crystal & case & theory & remark & isotropic ⁴⁷Ti hyperfine coupling a [MHz] & axial ⁴⁷Ti hyperfine coupling b (A∥ = a + 2b) [MHz] & quadrupole coupling eQVzz/h of ⁴⁷Ti [MHz] & field-gradient asymmetry η & net spin on the atom (in its Voronoi cell) [electrons] & net s spin on the atom (in its PAW sphere) [electrons] \\
\hline
rutile titanium dioxide & Al_Ti-Ga_Ti, charge -1, spin 1/2, about C1 symmetry, nucleus: Ti with 6 O at 1.82 to 2.19 Å, 2.19 Å from the atom with the most spin & HSE06 & this charge is never the stable one & 2.43 & -0.14 & -15.9 & 0.48 & -0.017 & -0.001 \\